First-principles data

We ran PBEsol ΔSCF on r²SCAN+rVV10 geometries on a C atom (in C9H24N3Ti; bonded to 2 H, N and C; one of 3 alike) of the adsorbed product of the step O-H* + Ti(NEtMe)4 → O-Ti(NEtMe)3* + HNEtMe on hydroxylated anatase TiO2(001) slab with 4.7 terminally bound OH per nm² of surface (0.78 nm⁻² coverage) (remark: not checked against measurements; the real surface's full reconstruction is left out; the product may have lower forms) and found that its core-level C 1s binding-energy shift (relative to C bonded to 2 H, N and C in gaseous Ti(NEtMe)4) is -0.15 eV.

We ran binary-encounter-Bethe (BEB) theory on Hartree-Fock orbitals with an ωB97M-V threshold on gaseous VH(vinyl)3 (name: hydridotrivinylvanadium) (remark: not checked against measurements) and found that its total electron impact ionisation cross-section at 50 eV is 17.7 Å², its total electron impact ionisation cross-section at 70 eV is 18.7 Å², its total electron impact ionisation cross-section at 100 eV is 18.2 Å², its total electron impact ionisation cross-section at 200 eV is 14.5 Å², its total electron impact ionisation cross-section at 500 eV is 8.58 Å² and its total electron impact ionisation cross-section at 1000 eV is 5.21 Å².

When the gas-phase dissociative electron attachment e⁻ + GaMe(OtBu) → Ga(OtBu) + CH3⁻ is calculated with CCSD(T)//ωB97X-D3(BJ) (remark: not checked against measurements), the thermochemical threshold Eth(0 K) is 0.81 eV.

We ran DFT-r2SCAN on an O atom (bonded to 1 Ga and 3 Zn; 3.00 Å from the defect) at an O vacancy (charge 0; the missing O was bonded to 3 Zn; nearest metals Zn at 1.6 Å, Zn at 1.7 Å, Zn at 2.1 Å, Zn at 3.0 Å and Zn at 3.0 Å) in amorphous In-Ga-Zn oxide (In:Ga:Zn = 1:1:4) (remark: not checked against measurements; a learned potential made the glass; with the core hole its sign may differ) and found that its initial-state O 1s core-level shift (CLS) from the mean O binding energy in the defect-free film is -0.03 eV and its O 1s binding energy shift in the initial-state approximation, relative to the same atom without the defect is 0.06 eV.

When SiH3 adsorbed on Ru/Si-terminated CsCl-type RuSi(110) precovered with 16.5 Ru per nm² (0.97 nm² surface supercell) is calculated with optB88-vdW//rev-vdW-DF2 (remark: the same calculation in rev-vdW-DF2 missed its lab check on clean surfaces; the program warned about an electronic state), the formation energy ΔEf with respect to gaseous SiH4 and H2 is -2.07 eV and the adsorption energy relative to that on the clean surface (positive = destabilized) is -0.86 eV.

When the transition state of carbon in-diffusion at the (111) surface of molybdenum (1.9 C/nm², most stable surface site ↔ most stable subsurface site within the top 2.15 Å) is calculated with rev-vdW-DF2, the maximum host-atom displacement Δr_max is 0.55 Å and the energy penalty for host lattice deformation is 1.95 eV.

When a Zn atom (neighbours O at 1.97, 2.02, 2.05, 2.14 and 2.16 Å; nearest metal In at 2.84 Å) in amorphous In-Ga-Zn oxide (In:Ga:Zn = 3:2:1) (defect-free, quenched sample 4) is calculated with LAK ΔSCF on r²SCAN geometries (remark: not checked against measurements; a learned potential made the glass), the Zn 2p XPS binding energy shift vs. the mean over Zn atoms in the defect-free film is -0.02 eV.

When Ir migration by the vacancy mechanism in TiSi2 in Fddd (on Ti's site, paired with a vacancy of Ti, axes a < b < c) is calculated with optB86b-vdW on r²SCAN geometries (remark: not checked against measurements; an upper bound; activation energies built on it missed their lab check), the activation energy for migration in the [1-10] direction is 3.93 eV, the upper-bound activation energy for migration in three dimensions is 4.21 eV and the highest transition-state energy among the impurity hops, referenced to the ground-state impurity–vacancy complex is 3.89 eV.

We ran rev-vdW-DF2 on r²SCAN+rVV10 geometries on a single silicon atom on a suspended single-layer 1H-WS2 membrane with one sulfur atom missing from its upper side (remark: r2SCAN+rVV10 missed the one such barrier measured; bonds of the sheet break open; partly strain, at r2SCAN+rVV10's lattice constant) and found that its TS energy for crossing the sheet (free-atom reference) is 0.67 eV and its energy relative to an adatom on the pristine sheet, at the transition state for passing through is 2.03 eV.

When the recoil ejection of HfF from the surface of F-modified a-HfO2 (O → 2 F, 10.0 per nm²), initially bare (HfF (bridging ligands included) given a 18.36 eV kick normal to and out of the surface, 3 Hf-O, 2 Hf-F and 1 F-Hf bonds to the surface, Hf lying 3.39 Å below the top atom, 1.19 nm² lateral cell, 0 K, one MD run) is calculated with r²SCAN molecular dynamics (remark: may be off, as the trajectory didn't conserve energy well; a learned potential made the glass), the net potential-energy increase ΔEp after 13.82 fs is 1.97 eV, the net potential-energy increase ΔEp after 25.42 fs is 4.16 eV, the net potential-energy increase ΔEp after 41.31 fs is 6.25 eV, the net potential-energy increase ΔEp after 60.59 fs is 7.38 eV, the net potential-energy increase ΔEp after 80.94 fs is 8.00 eV and the net potential-energy increase ΔEp after 102.47 fs is 9.00 eV.

When B on Si's site with added H near the interface of nitrided SiO2 on 4H-SiC(11-20) (interface 1, 1.9 Å inside the 4H-SiC) is calculated with DFT-HSE06 (remark: one site in one model), the M_tot (spin) for charge state -1 is 1 Bohr magnetons and the largest Hirshfeld-projected spin on any one atom, an B atom, charge state -1 is 0.25 Bohr magnetons.

We ran ωB97M-V/SMD//B3LYP-D4 on the second intermediate in the aqueous cleavage of the Si-O bond of SiF3-OSn(OH)3 (a cluster model of a silicate of Sn) by H3PO4 (3 further explicit waters, etchant at 1 mol/L, associative path; at this point: adduct) and found that its Wiberg bond order (WBO) of the silicon–oxygen bond to the leaving group is 0.50, its partial charge on the central Si from IAO population analysis is 2.04 e and its net atomic charge of the leaving O from IAO population analysis is -0.84 e.